First-principles data

Task: estimate the r²SCAN result for MoMnAlC in P-3m1.
Answer: Mo 4d PDOS at EF (states/eV/Mo atom) 0.62, Mn 3d PDOS at EF (states/eV/Mn atom) 0.54, Al 3p PDOS at EF (states/eV/Al atom) 0.082 and C 2p PDOS at EF (states/eV/C atom) 0.071

Task: estimate the r²SCAN result for Ba6RhPd2Pt in R3.
Answer: Ba 5d PDOS at EF (states/eV/Ba atom) 0.62, Rh 4d PDOS at EF (states/eV/Rh atom) 0.17, Pd 4d PDOS at EF (states/eV/Pd atom) 0.059 and Pt 5d PDOS at EF (states/eV/Pt atom) 0.073